Compound	Space group	Functional	Calculated least direct gap [eV]
thallium(I) hexafluorosilicate (Tl2SiF6)	#225	r²SCAN	5.37
NeBe3AlF9	R32	HSE06	10.43